crystal	space group	theory	hole mass (harmonic mean over directions) [m_e]
BaPbSn2O6	Amm2	DFT-PBE	1.574
NaAgLu2O4	I-4m2	AM05	1.242